Computed values

With PBE0@PBE, we obtain for Li2TaNbO6 (R3) (-1.2% biaxial strain in the (0001) plane) a calculated minimum direct band gap of 6.765 eV.